Computed values

LAK on r2SCAN geometries run on a-InZnO (In:Zn = 2:1), Zn atom (bonded to 4 O at 1.93 to 2.03 Å) (the higher in coupling of 2 such), defect-free, melt-quenched sample 4 (remark: such values missed their lab check; a learned potential made the glass; the sign means little, as η is near 1) finished: nuclear quadrupole coupling constant C_Q of ⁶⁷Zn = 17.1 MHz
r²SCAN run on amorphous In-Ga-Zn-O (In:Ga:Zn = 1:3:6), Zn atom (bonded to 4 O; 2.14 Å from the defect) at an O vacancy (charge 0; the missing O was bonded to 1 In, 1 Ga and 2 Zn; nearest metals In at 1.6 Å, Ga at 1.9 Å, Zn at 2.1 Å, Zn at 2.1 Å and Zn at 3.5 Å) (remark: such values missed their lab check; a learned potential made the glass) finished: nuclear quadrupole coupling constant C_Q of ⁶⁷Zn = 42.9 MHz, electric field gradient asymmetry parameter = 0.09
r²SCAN run on a-GaZnO (Ga:Zn = 1:5), Zn atom (with a share of the trapped electrons; neighbours O at 2.03, 2.08 and 2.10 Å; nearest metal Zn at 2.44 Å; 1.54 Å from the defect) at an O vacancy (charge 0; the missing O was bonded to 4 Zn; nearest metals Zn at 1.5 Å, Zn at 1.7 Å, Zn at 2.4 Å, Zn at 2.9 Å and Zn at 3.0 Å) (remark: such values missed their lab check; a learned potential made the glass; includes a lasting rearrangement of the glass) finished: nuclear quadrupole coupling constant C_Q of ⁶⁷Zn = -9.1 MHz, electric field gradient asymmetry parameter = 0.64
HSE06 on r2SCAN geometries run on a-InZnO (In:Zn = 1:1), Zn atom (bonded to 3 O; to 4 O without the defect; 2.39 Å from the defect) at an O vacancy (charge +2; the missing O was bonded to 1 In and 2 Zn; nearest metals Zn at 2.0 Å, In at 2.1 Å, Zn at 2.4 Å, Zn at 3.4 Å and Zn at 3.4 Å) (remark: such values missed their lab check; a learned potential made the glass; includes a lasting rearrangement of the glass) finished: nuclear quadrupole coupling constant C_Q of ⁶⁷Zn = 57.7 MHz
r2SCAN with semicore states run on a-InZnO (In:Zn = 1:3), Zn atom (bonded to 4 O at 1.89 to 2.10 Å), defect-free, melt-quenched sample 6 (remark: such values missed their lab check; a learned potential made the glass) finished: nuclear quadrupole coupling constant C_Q of ⁶⁷Zn = -28.1 MHz
r²SCAN run on amorphous In-Ga-Zn-O (In:Ga:Zn = 1:1:2), Zn atom (bonded to 3 O; 3.01 Å from the defect) at an O vacancy holding one H (charge -1; as H on metal; the missing O was bonded to 1 In, 1 Ga and 2 Zn; nearest metals In at 1.7 Å, Zn at 2.1 Å, Zn at 2.2 Å, Ga at 2.6 Å and Ga at 3.5 Å) (remark: such values missed their lab check; a learned potential made the glass; metals trap two of the electrons, and in HSE06 such forms are almost never as stable as charge +1) finished: nuclear quadrupole coupling constant C_Q of ⁶⁷Zn = 53.9 MHz, electric field gradient asymmetry parameter = 0.29
LAK on r2SCAN geometries run on a-InZnO (In:Zn = 1:5), Zn atom (bonded to 3 O and 1 H; to 3 O without the defect; 1.66 Å from the defect) at interstitial H (charge -1; as H on metal; nearest metals Zn at 1.6 Å, Zn at 1.7 Å, Zn at 2.4 Å, Zn at 2.5 Å and In at 3.1 Å) (remark: such values missed their lab check; a learned potential made the glass; usually not the lowest form at this charge) finished: nuclear quadrupole coupling constant C_Q of ⁶⁷Zn = 30.1 MHz
r²SCAN run on a-GaZnO (Ga:Zn = 1:2), Zn atom (bonded to 3 O and 1 H; to 4 O without the defect; 1.66 Å from the defect) at an O vacancy holding one H (charge +1; as H on metal; the missing O was bonded to 1 Ga and 3 Zn; nearest metals Zn at 1.8 Å, Zn at 1.9 Å, Zn at 2.8 Å, Ga at 3.0 Å and Zn at 3.2 Å) (remark: such values missed their lab check; a learned potential made the glass; includes a lasting rearrangement of the glass) finished: nuclear quadrupole coupling constant C_Q of ⁶⁷Zn = 25.3 MHz, electric field gradient asymmetry parameter = 0.68
LAK on r2SCAN geometries run on a-GaZnO (Ga:Zn = 1:1), Zn atom (bonded to 4 O; 3.74 Å from the defect) at an O vacancy holding one H (charge +1; as H on metal; the missing O was bonded to 1 Ga and 2 Zn; nearest metals Ga at 1.7 Å, Zn at 2.0 Å, Zn at 2.2 Å, Zn at 2.9 Å and Zn at 3.8 Å) (remark: such values missed their lab check; a learned potential made the glass) finished: nuclear quadrupole coupling constant C_Q of ⁶⁷Zn = -12.4 MHz
r²SCAN run on amorphous In-Ga-Zn oxide (In:Ga:Zn = 5:1:6), Zn atom (with a share of the trapped electrons; neighbours O at 1.96, 2.07 and 2.07 Å; nearest metal Zn at 2.75 Å; 1.81 Å from the defect) at an O vacancy with one H 3.3 Å away (charge -1; as H on metal; the missing O was bonded to 2 In and 2 Zn; the metals nearest to the vacant site are In at 1.6 Å, Zn at 1.8 Å, Zn at 2.0 Å, Zn at 2.3 Å and Zn at 3.6 Å) (remark: such values missed their lab check; a learned potential made the glass; it may ionize in a larger cell; metals trap two of the electrons, and in HSE06 such forms are almost never as stable as charge +1) finished: nuclear quadrupole coupling constant C_Q of ⁶⁷Zn = -14.8 MHz, electric field gradient asymmetry parameter = 0.59
HSE06 on r2SCAN geometries run on a-InZnO (In:Zn = 1:2), Zn atom (bonded to 4 O; 3.56 Å from the defect) at an O vacancy (charge +2; the missing O was bonded to 1 In and 3 Zn; nearest metals Zn at 2.3 Å, In at 2.4 Å, Zn at 2.8 Å, Zn at 2.9 Å and Zn at 3.0 Å) (remark: such values missed their lab check; a learned potential made the glass; the sign means little, as η is near 1) finished: nuclear quadrupole coupling constant C_Q of ⁶⁷Zn = 21.4 MHz
r²SCAN run on low-density a-InGaZnO4 (ρ = 5.24 g/cm³), Zn atom (neighbours O at 1.91, 1.98 and 2.05 Å; H at 1.62 Å; nearest metal Zn at 2.76 Å; 1.62 Å from the defect) at an O vacancy with one H 2.6 Å away (charge -1; as H on metal; the missing O was bonded to 2 In and 2 Zn; the metals nearest to the vacant site are In at 1.6 Å, In at 2.0 Å, Zn at 2.2 Å, Zn at 2.3 Å and Ga at 3.4 Å) (remark: such values missed their lab check; a learned potential made the glass; metals trap two of the electrons, and in HSE06 such forms are almost never as stable as charge +1; the sign means little, as η is near 1) finished: nuclear quadrupole coupling constant C_Q of ⁶⁷Zn = 23.8 MHz, electric field gradient asymmetry parameter = 0.86